r2SCAN+rVV10 run on bare W(110), surface W atom (bonded to 10 W, and to Al of the adsorbate; level with the adsorbate-free surface's top heavy atom; one of 4 alike) beside the adsorbed product of the step AlMe2* → AlMe* + Me* (earlier: AlMe3 monomer dissociates at its bond to Me), coverage 0.88 per nm² (remark: the product may have lower forms) finished: W-W bond length (min) = 2.66 Å, upper end of the W–W bond-length range = 3.26 Å, d(W–Al_ads) = 2.64 Å